Computed values

compound & symmetry & case & method & (10$\bar{1}$0) out-of-plane strain [%] \\
\hline
SnGe$_4$S$_2$Se$_3$ & R3m & +1% biaxial strain parallel to (10$\bar{1}$0) & LDA & -0.708 \\
PdAu & R$\bar{3}$m & +1.5% biaxial strain parallel to (10$\bar{1}$0) & PBEsol & -1.647 \\